Computed values

According to r²SCAN+rVV10, Pt(111) slab, initially bare, with O surface coverage of 11.2 atoms per square nanometre (0.80 nm² cell) (remark: a rebuilt layer, which a real surface needn't reach; from a provisional projection; r2SCAN+rVV10's magnetism here may be an artefact) has an ICOHP_avg,before of retained Pt–Pt back bonds for surface Pt that ends up bonded to 2 added O of -1.08 eV and an avg. ICOHP (Pt–Pt back bonds, intact), after modification, surface Pt bound to 2 added O of -0.86 eV.